We ran PBE0-D3(BJ)/SMD//B3LYP-D4 on the reaction of F⁻(aq) with the low-k SiOCH model cluster SiF3-CH3 that breaks the Si–C bond (1 further explicit water, etchant at 1 mol/L, associative path) (remark: this method missed its lab check; no saddle was found, so a constrained structure stands in for it; in ωB97M-V/SMD it lies below a neighboring minimum, so is no barrier from that side; with so few waters the separated reactants lie too high, so the etchant seems too reactive) and found that its Gibbs free energy of the first transition state (Si-F bond formation) relative to the separated reactants at 25 °C is 28.4 kJ/mol.
We ran r2SCAN+rVV10 on CF4 adsorbed on a free sheet of graphene (coverage 0.77 per nm², intact) (remark: not checked against measurements) and found that its adsorption energy (negative if bound) is -0.22 eV.
When polar orthorhombic (Pca21) ZrO2 with Ba on 3.12% of the cation sites and compensating vacancies on 1.56% of the O sites (stress-free, one quasi-random Zr31BaO63 cell, uniform polarization reversal with oxygen crossing the cation planes, through Pbcm) is calculated with DFT-r2SCAN (remark: not checked against measurements), the switching barrier E_b is 136.7 meV per formula unit, the E_reversed − E_initial (dopants fixed in place) is -0.1 meV per formula unit and the ferroelectric polarization P_s along c, half of the total reversal 2P_s is 64.8 μC cm⁻².
We ran PBEsol (partly with r2SCAN force constants) + T-matrix and Boltzmann transport on the Na_Al defect in w-aluminium nitride (charge -2, no free-carrier scattering, 1e20 defects/cm³) (remark: the same calculation in r2SCAN missed its lab check on dopants that give free carriers; the defect's scattering is probably a little low) and found that its average inverse phonon lifetime due to defects at 2 THz is 0.62 ns⁻¹, its average inverse phonon lifetime due to defects at 3 THz is 3.6 ns⁻¹, its average inverse phonon lifetime due to defects at 4 THz is 19 ns⁻¹, its average inverse phonon lifetime due to defects at 6 THz is 160 ns⁻¹, its average inverse phonon lifetime due to defects at 8 THz is 110 ns⁻¹ and its average inverse phonon lifetime due to defects at 12 THz is 110 ns⁻¹.